## inverse Heusler Fe2CoSi, (110) facet, 7.8 Å film
optB88-vdW results
vacuum work function: 4.83 eV

## monoclinic TiMoSi4 [C2/m], (100) facet, 13.5 Å film
r2SCAN results
vacuum work function: 4.56 eV

## monoclinic Hf2ZrNbS8 [Pm], ultrathin sheet, 1 layer
r²SCAN+D3(BJ) results
vacuum work function: 5.50 eV

## tetragonal LaZnNiGe2 [I-4m2], (100) facet, 8.3 Å film
PBEsol results
vacuum work function: 3.91 eV

## monoclinic RhPt2Pd8 [C2/m], (001) facet, 5.9 Å film
BLYP results
vacuum work function: 4.63 eV

## monoclinic Nb2NiGe2 [C2/m], (100) facet, 12.8 Å film
r2SCAN results
vacuum work function: 4.24 eV

## tetragonal Mg5Zn4Al4 [I4/m], (101) facet, 7.6 Å film
PBEsol+D3(BJ) results
vacuum work function: 3.93 eV

## tetragonal AuAgIn [P4/nmm], (100) facet, 8.9 Å film
r2SCAN results
remark: doubtful
vacuum work function: 4.31 eV